Simulation summary

- Co4LiGaGe2 (P4/nmm), 2 + 2 superlattice: PET-OMat-S (machine-learned potential) V/N 11.6 Å³/atom
- Bi1 Ge1 Se1 (C2/m, monoclinic): r2SCAN+D3(BJ) formation energy per atom -0.08 eV/atom
- As4 Ba2 Cr1 Ni2 W1 (C222, orthorhombic), 2/2 superlattice: r²SCAN net magnetic moment μ 0.29 Bohr magnetons per atom
- Sr3MgSe2S2 (P4mm), 2 + 2 superlattice: SCAN+rVV10 electron effective mass 0.42 m_e
- Ti4Ni3Pt3 (Amm2), 1 + 1 superlattice: EAM (force field) VRH shear modulus G 38.90 GPa, E_Hill 107.8 GPa, maximum zone-centre vibrational frequency of the computational cell 291.9 1/cm, Poisson's ratio (Voigt–Reuss–Hill average) 0.386, vL (polycrystal) 4.397 km/s, polycrystalline transverse sound velocity 1.894 km/s
- C1 V2 Zr1 (Cmcm, orthorhombic): TM (remark: doubtful: it includes the strain energy of another functional's geometry) formation energy per atom -0.38 eV/atom
- Mo2CoNi (Pmm2): r2SCAN+rVV10 DOS near EF (about ±0.4 eV) 0.806 states/eV per atom
- Au1 C4 Cu1 Rb2 (P4/mmm, tetragonal), 1/1 superlattice: AM05 electron effective mass 0.44 m_e
- Co1 Ni1 Pd2 Pt2 (P21/m, monoclinic), 2/2 superlattice: PBEsol formation energy per atom -0.05 eV/atom
- MgCdY6Al4 (P4/mmm), 1 + 1 superlattice: r2SCAN+SOC formation energy per atom -0.41 eV/atom
- Nb1 Se1 Te1, isolated sheet, double layer, interlayer rotation 180°, Se at the Nb top site: r2SCAN+rVV10 (remark: doubtful) work function 5.23 eV
- Ag1 Bi2 Cu2 In1 (P-4m2, tetragonal): r2SCAN-L DOS near EF (about ±0.4 eV) 0.382 states/eV per atom